Simulation summary

| crystal | symmetry | system | method | remark | result |
|---|---|---|---|---|---|
| Ag in hcp Ru at the symmetric tilt grain boundary with boundary plane (112̄2) and rotation axis [11̄00] | - | one solute atom per 0.95 nm² | DFT (PBEsol) | the same calculation in r2SCAN missed its lab check | segregation energy at the most stable site, relative to a substitutional site in bulk Ru (negative = favorable segregation) -0.45 eV |
| 4-atom W cluster on CH₃-covered Si(111) with full coverage of one CH₃ on each top-layer Si atom | - | lowest form found, unreacted with the surface | rev-vdW-DF2 | the same calculation in r2SCAN+rVV10 missed its lab check; the intact adatom is only metastable; rests on an intact structure that is metastable against reacting with the surface | average adatom–adatom binding energy per atom of the cluster, isolated-adatom reference (positive = attractive) 4.04 eV |
| OH/H-terminated AlN(101̄0) (one OH on each surface Al, one H on each surface N) | - | band of the bend of OH bonded to Al and Hf (the higher in wavenumber of 2 such; one mode per cell) at the reacting site after the step O-H* + HfCl4 → O-HfCl3* + HCl, 0.9 nm² cell | DFT (PBEsol) | not checked against measurements; the product may have lower forms | infrared intensity I⊥ (per cell, field perpendicular to the surface plane) 47 km/mol |
| HfZrO₄ (HZO) | No. 7 | nitrogen incorporated on the oxygen sublattice complexed with nitrogen incorporated on the oxygen sublattice, polar orthorhombic phase, Hf and Zr in alternate (001) planes, charge +1, spin 1/2, on the O site with 1 Hf and 2 Zr at a mean 2.11 Å and the O site with 1 Hf and 2 Zr at a mean 2.11 Å, about C1 symmetry, nucleus: Hf with 6 O at 2.05 to 2.23 Å and 2 N at 2.16 to 2.90 Å, 2.16 Å from the atom with the most spin | DD-PBE0 on HSE06 geometries | - | spin density integrated over the atom's Voronoi cell 0.003 electrons |